Simulation summary

According to r2SCAN+rVV10, C10H11BrO2 (P21) has an energy above the convex hull of 231 meV atom⁻¹, a cohesion energy of 4.74 eV atom⁻¹ and a D_calc of 1.79 g cm⁻³. At the r2SCAN+U level, V4Si4O13 (P-1) shows an energy above the convex hull of 78 meV atom⁻¹ and a D_calc of 3.68 g cm⁻³. At the r2SCAN+U level, Sr3LaFe2O8 (Amm2) shows an energy above the convex hull of 7 meV atom⁻¹ and a D_calc of 5.68 g cm⁻³. At the DFT (r2SCAN) level, InSe2O5F (C2221) shows an energy above the convex hull of 0.0 meV atom⁻¹, a cohesion energy of 3.79 eV atom⁻¹ and a D_calc of 4.64 g cm⁻³.